We ran GGA-PBEsol on a (110)-cut slab of RuSc (≈9-Å-thick layer) and found that its computed band gap is 0.0 eV.
When a (100) film of Tl2PbSnTe4 (about 7 Å thick ({0001} on the underlying hexagonal axes), with Rb for the outermost Tl) is calculated with GGA-PBEsol, the computed band gap is 0.0 eV.
When a (101) slab of Fe2KAs2 (I4/mmm) (film 7.2 angstroms in thickness) is calculated with GGA-PBEsol, the computed band gap is 0.0 eV. When bulk Fe2KAs2 (I4/mmm) is measured, the band gap is 0 eV (a metal, no gap).
When germanane (GeH) (P-3m1) is calculated with LDA, the computed band gap is 0.8 eV.